DFT results

two-atom system of uncharged V and Fe in free space, lowest electronic state found, head-on collision, vs. center-of-mass energy
functional: scalar-relativistic ωB97M-V
remark: not checked against measurements
distance of closest approach (at 1000 eV): 0.509 Å
distance of closest approach (at 3000 eV): 0.3453 Å

two-atom system of uncharged P and W in free space, lowest electronic state found, head-on collision, vs. center-of-mass energy
functional: scalar-relativistic CCSD(T)
remark: not checked against measurements
distance of closest approach (at 1000 eV): 0.572 Å

two-atom system of uncharged V and Zr in free space, lowest electronic state found, head-on collision, vs. center-of-mass energy
functional: scalar-relativistic r2SCAN
remark: not checked against measurements
distance of closest approach (at 1000 eV): 0.577 Å
distance of closest approach (at 3000 eV): 0.3976 Å

two-atom system of uncharged Ne and Sc in free space, lowest electronic state found, head-on collision, vs. center-of-mass energy
functional: scalar-relativistic ωB97M-V
remark: not checked against measurements
distance of closest approach (at 1000 eV): 0.3945 Å
distance of closest approach (at 3000 eV): 0.241 Å

two-atom system of uncharged Fe and Sr in free space, lowest electronic state found, head-on collision, vs. center-of-mass energy
functional: scalar-relativistic r2SCAN
remark: not checked against measurements
distance of closest approach (at 1 eV): 1.888 Å
distance of closest approach (at 3 eV): 1.695 Å
distance of closest approach (at 10 eV): 1.478 Å
distance of closest approach (at 30 eV): 1.255 Å
distance of closest approach (at 100 eV): 1.008 Å
distance of closest approach (at 300 eV): 0.800 Å

two-atom system of uncharged Ag and Sb in free space, lowest electronic state found, head-on collision, vs. center-of-mass energy
functional: scalar-relativistic ωB97M-V
remark: not checked against measurements
distance of closest approach (at 1000 eV): 0.720 Å
distance of closest approach (at 3000 eV): 0.521 Å

two-atom system of uncharged Ne and Ni in free space, lowest electronic state found, head-on collision, vs. center-of-mass energy
functional: scalar-relativistic ωB97M-V
remark: not checked against measurements
distance of closest approach (at 1 eV): 1.802 Å
distance of closest approach (at 3 eV): 1.536 Å
distance of closest approach (at 10 eV): 1.275 Å
distance of closest approach (at 30 eV): 1.061 Å
distance of closest approach (at 100 eV): 0.820 Å
distance of closest approach (at 300 eV): 0.599 Å

an isolated pair of neutral Ar and Ba atoms, lowest electronic state found, head-on collision, by centre-of-mass energy
functional: scalar-relativistic ωB97M-V
remark: not checked against measurements
distance of closest approach (at 1 eV): 2.582 Å
distance of closest approach (at 3 eV): 2.251 Å
distance of closest approach (at 10 eV): 1.886 Å
distance of closest approach (at 30 eV): 1.544 Å
distance of closest approach (at 100 eV): 1.181 Å
distance of closest approach (at 300 eV): 0.873 Å

two-atom system of uncharged Cu and Ba in free space, lowest electronic state found, head-on collision, vs. center-of-mass energy
functional: scalar-relativistic Hartree-Fock
remark: not checked against measurements
distance of closest approach (at 3000 eV): 0.4596 Å

an isolated pair of neutral Rb and Sn atoms, lowest electronic state found, head-on collision, by centre-of-mass energy
functional: scalar-relativistic r2SCAN
remark: not checked against measurements
distance of closest approach (at 1000 eV): 0.687 Å
distance of closest approach (at 3000 eV): 0.4824 Å

two-atom system of uncharged Mn and Ta in free space, lowest electronic state found, head-on collision, vs. center-of-mass energy
functional: scalar-relativistic MP2
remark: not checked against measurements
distance of closest approach (at 300 eV): 0.831 Å
distance of closest approach (at 1000 eV): 0.630 Å
distance of closest approach (at 3000 eV): 0.4561 Å

two-atom system of uncharged Cl and Re in free space, lowest electronic state found, head-on collision, vs. center-of-mass energy
functional: scalar-relativistic LDA
remark: not checked against measurements; lacks spin-orbit coupling, which matters here
distance of closest approach (at 1 eV): 1.671 Å
distance of closest approach (at 3 eV): 1.617 Å
distance of closest approach (at 10 eV): 1.490 Å
distance of closest approach (at 30 eV): 1.298 Å
distance of closest approach (at 100 eV): 1.052 Å